DFT results

## C18H12F4 [P-1]
LDA results
computed smallest direct gap: 1.428 eV

## intermetallic TaIr3Al2 [P4/mmm]
PET-OMAD-S (machine-learned potential) results
formation energy: -0.84 eV/atom

## intermetallic La3Cu2Li4 [C2/m]
PBEsol results
elastic Debye temperature: 165.3 K

## MnRuBr6 [C2/m]
rev-vdW-DF2 results
density of states within about 0.2 eV of the Fermi level: 0.753 states/eV per atom
spin polarisation near the Fermi level: -16.31 %
largest spin moment on one atom: 3.886 μB

## intermetallic Fe2Pt2Ni5 [C2/m]
r²SCAN results
net magnetic moment: 1.15 μB/atom

## TiSnS2Se2 [Cm], [010] axis strained uniaxially by -0.8%
HSE06+D3(BJ) results
volume: 21.5 Å³/atom

## Hf2ZrNi4P4 (hafnium zirconium nickel phosphide) [I-42m]
HSE06 results
density of states within about 0.4 eV of the Fermi level: 0.212 states/eV per atom

## C4Cl3CoO4Pb [R3]
r2SCAN+D3(BJ) results
remark: doubtful
hole mass (harmonic mean over directions): 7.165 m_e

## intermetallic TiMo2 [Fd-3m]
PBEsol results
lattice constant a: 7.340 Å
density: 8.053 g/cm³
mean distance to the nearest neighbour: 2.744 Å

## C28H16N2 [C2/c], +3.6% shear strain between [010] and [001]
LDA results
remark: doubtful
mean electron effective mass: 4.24 m_e

## Cu2InGaS4 [I-42m], at 3 GPa
HSEsol results
computed band gap: 1.51 eV

## GaAl3P3Bi [R3m]
TASK results
mean electron effective mass: 0.27 m_e

## CdHgZn2S3Se [Cm]
HSE06 results
computed band gap: 1.78 eV

## intermetallic TiNiCuAl [P-3m1]
r2SCAN+rVV10 results
density of states within about 0.2 eV of the Fermi level: 0.473 states/eV per atom

## Li3BiO4 [I4/mmm]
HSE06 results
computed band gap: 2.45 eV

## intermetallic Rh5Pt [P-62m], at the lattice parameters of Pd5Pt
PET-OMat-S (machine-learned potential) results
bulk modulus: 158 GPa